Computed values

Q: What does r²SCAN+rVV10 give for the reaction CH3* + H* → CH4(g) (recombinative desorption) at two neighbouring top atoms (N-CH3 and N-H) on InN(000-1) with co-adsorbed H on surrounding sites (θ(H) = 3/4, in-plane cell area 1.30 nm²) (remark: its electronic state is in doubt; the saddle covers only part of the step)?
A: The Bader charge of the reacting H atom at the transition state is 0.26 e and the Bader charge of the reacting C atom at the transition state is -0.13 e.